Simulation summary

We ran PBEsol on a single S adatom on Cu(100) (remark: the same calculation in r2SCAN+rVV10 missed its lab check on barriers) and found that its minimum activation energy for surface diffusion by hopping is 0.988 eV.

We ran PBEsol on a single Pd atom adsorbed on Ru(0001) (remark: the same calculation in r2SCAN+rVV10 missed its lab check on barriers) and found that its minimum activation energy for surface diffusion by hopping is 0.163 eV.